First-principles data

At the ωB97M-V/SMD//B3LYP-D4 with 12 explicit outer waters level, aqueous [Cu(H2O)6]³⁺ (octahedral, triplet) (remark: a species often fell apart among outer waters) shows a total intrinsic atomic orbital charge on the outer waters of 1.10 e.
At the HSE level, interstitial Pt in α-quartz SiO2 in P3221 (in its lowest form at each charge) (remark: not checked against measurements) shows a slope of the formation energy with tensile biaxial strain in the (001) plane (charge +2, Fermi level at the valence band top) of -58 meV/%, a slope of the formation energy with tensile strain under uniaxial stress along [100] (charge +2, Fermi level at the valence band top, minimum over orientations) of -69 meV/% and a slope of the formation energy with tensile strain under uniaxial stress along [100] (charge +2, Fermi level at the valence band top, maximum over orientations) of -6 meV/%.
At the r²SCAN level, wurtzite GaN containing 8.33 at.% lutetium relative to total cations (zero external stress, random alloy modelled by one Ga44Lu4N48 SQS) (remark: not checked against measurements) shows a lattice constant a of 3.228 Å and a lattice constant c of 5.216 Å.
At the HSE06-D3(BJ)//r²SCAN+rVV10 with a ωB97M-V cluster correction level, the etch step (*Ge)2SiF2 + F(g) → (*Ge)SiF3 + *Ge• (F• breaking the Si-Ge back bond, from the Si side; once the site has reacted with 1 F2; Ge in place of three of the site's Si neighbours) on Si(100)-(2×1), with one F on each dimer atom (1.18 nm² cell) (remark: not checked against measurements; the path was followed in a higher electronic state) shows a reaction energy (from the separated reactants to the product) of -4.11 eV.
According to ωB97M-V//ωB97X-D3(BJ), gaseous MoCl2(OiPr) (name: dichloro(isopropoxo)molybdenum) (remark: not checked against measurements) has an adiabatic electron affinity of 1.72 eV.
At the rev-vdW-DF2 level, SiH3OCH3 on the Si-terminated (10-12) surface of NbSi2 (remark: some starts fell apart, so it may be short-lived) shows a zero-point energy change on adsorption of 0 eV, a net Bader charge on the adsorbate of -0.81 e, a work function change on adsorption (one adsorbate per 1.53 nm²) of -0.62 eV and a highest harmonic wavenumber of the adsorbate of 3048 cm-1.
According to HSE06 on r²SCAN geometries, a Ga atom (bonded to 4 O; 2.98 Å from the defect) at an O vacancy (charge +2; the missing O was bonded to 3 In and 1 Zn; nearest metals In at 2.1 Å, Zn at 2.2 Å, In at 2.4 Å, In at 2.9 Å and Ga at 3.0 Å) in amorphous-phase InGaZnO4 (remark: such values missed their lab check; a learned potential made the glass) has a quadrupole coupling C_Q of ⁷¹Ga of -15.1 MHz.
At the PBE0-D3(BJ)//ωB97X-D3(BJ) level, the gas-phase dissociation SnCpMe3 → SnCpMe2 + CH3 (remark: not checked against measurements) shows a bond dissociation energy at 0 K of 2.80 eV.
At the r²SCAN+rVV10 level, a free-standing (210) film of 11 cation layers cut from rock salt (Fm-3m) MgO (bare) (remark: the same calculation in HSE06 missed its lab check; the k-mesh can miss a band edge) shows an ionisation energy (from the bulk band edge, mean of both faces) of 5.68 eV.
According to ωB97M-V/C-PCM//B3LYP-D4, the solution-phase reaction HCl + GeH3(OH) → H2O + GeH3Cl (solvent: water) (1 M undissociated species in pure water, implicit solvent only) (remark: checked against only a few measurements) has a Gibbs energy of reaction at 25 °C of -43.8 kJ/mol.
According to r²SCAN, the Σ11 (113)[1-10] symmetric tilt grain boundary in fluorite CoSi2 (remark: may include another fault beside the boundary; a lower structure may exist) has a radius of the largest interstitial hole, to the nearest nucleus of 2.29 Å.
According to HSE06 on r²SCAN geometries, R3m InGaZnO4 with 25% of the Zn atoms replaced by Zr (3.1×10²¹ cm⁻³) (layered Ga/Zn ordering, periodically repeated neutral impurities, r2SCAN lattice of the pure host crystal, spin-orbit coupling not included) (remark: this method missed its lab check) has a rise of the absorption edge (undoped host with as many electrons in rigid bands) of 2.753 eV, an optical effective mass (undoped host with as many electrons in rigid bands) of 0.764 m_e and a unscreened plasma energy (undoped host with as many electrons in rigid bands) of 3.33 eV.